Computed values

cubic Ni₄TiSiO₈ (space group #216) / DFT (PBEsol) / cell length a: 8.147 Å / ρ: 5.389 g/cm^3 / mean nearest-neighbour (NN) spacing: 1.823 Å / average distance d_avg from Ni to the 6 nearest atoms: 2.044 Å
rhombohedral ordered Hf₀.₂₅Zr₀.₇₅N (space group #166), Sn atom occupying a Zr lattice site (site 2 of 2), sublattice concentration 1/12 / DFT (PBEsol) / cell length a: 3.224 Å / c-axis lattice parameter: 31.61 Å / average of the 6 shortest interatomic distances from the doping site: 2.330 Å / ΔV_atom/V_atom: 1.442 %
SnGeO4 (space group Cmmm), P substituting for O (next to 1 Ge and 2 Sn), 1 in 16 / DFT (PBEsol) / cell length a: 6.458 Å / unit cell dimension b: 6.773 Å / c-axis lattice parameter: 3.193 Å / average of the 3 shortest interatomic distances from the doping site: 2.362 Å / ΔV_atom/V_atom: 7.777 %
diamond cubic Si (space group Fd-3m) / r2SCAN meta-GGA / cell length a: 5.440 Å [measured: a = 5.431 Å (face-centred cubic)]
wurtzite cadmium oxide / DFT (PBEsol) / cell length a: 3.638 Å / c-axis lattice parameter: 5.686 Å / ρ: 6.544 g/cm^3 / mean nearest-neighbour (NN) spacing: 2.192 Å / average distance d_avg from Cd to the 4 nearest atoms: 2.198 Å [measured: CdO (rock-salt, Fm-3m): density = 8.15 g/cm³]
rhombohedral Zr₂Ti₂CN₃ (space group #160) / r2SCAN meta-GGA / cell length a: 3.150 Å / c-axis lattice parameter: 30.78 Å
InGaSe2 (space group P3m1) / PBE+D3(BJ) / cell length a: 3.897 Å / c-axis lattice parameter: 16.29 Å / ρ: 5.310 g/cm^3 / mean nearest-neighbour (NN) spacing: 2.572 Å / average spacing between neighboring layers: 8.143 Å
In4GaP3As2 (space group Cm) / DFT (PBE) / cell length a: 13.99 Å / unit cell dimension b: 4.208 Å / c-axis lattice parameter: 10.33 Å
LaAgPbSb (space group P4/nmm), Au substituting for Ag, 1 in 8 / DFT (PBE) / cell length a: 4.674 Å / c-axis lattice parameter: 10.08 Å / average of the 12 shortest interatomic distances from the doping site: 3.244 Å / ΔV_atom/V_atom: -0.134 %
monoclinic AsPN₂F₄ (space group #8), C atom occupying a N lattice site (site 1 of 2), sublattice concentration 1/6 / PBE+D3(BJ) / cell length a: 5.456 Å / unit cell dimension b: 8.673 Å / c-axis lattice parameter: 5.063 Å / average of the 2 shortest interatomic distances from the doping site: 1.783 Å / ΔV_atom/V_atom: 1.324 %
K2TiF6 (space group P-3m1) / DFT (PBE) / cell length a: 5.816 Å / c-axis lattice parameter: 4.770 Å / ρ: 2.853 g/cm^3 / mean nearest-neighbour (NN) spacing: 2.113 Å / average distance d_avg from K to the 12 nearest atoms: 2.959 Å [measured: a = 5.71, c = 4.65 Å (trigonal), density = 3.012 g/cm³ (trigonal)]
Cu3Au-type HfIr₃, Y atom occupying a Hf lattice site, sublattice concentration 1/8 / r2SCAN meta-GGA / cell length a: 3.954 Å / average of the 12 shortest interatomic distances from the doping site: 2.844 Å / ΔV_atom/V_atom: 0.866 %